Simulation summary

According to SevenNet-l3i5 (machine-learned potential), Y2Sc5GaN8 [P4/mmm] (+2% biaxial strain in the (001) plane) (remark: without LO-TO splitting) has a top zone-centre optical mode of 659 cm⁻¹.